DFT results

Crystal	Method	Remark	Log10 of the desorption rate constant in s⁻¹ (200 °C)	Log10 of the desorption rate constant in s⁻¹ (300 °C)	Log10 of the desorption rate constant in s⁻¹ (400 °C)
Al(CH3CH(CH2)CH3)2I adsorbed on Al-terminated D023-ZrAl3(110)	detailed balance with unit sticking on rev-vdW-DF2	this method missed its lab check on binding energies; some starts fell apart, so it may be short-lived	2.0	4.9	6.9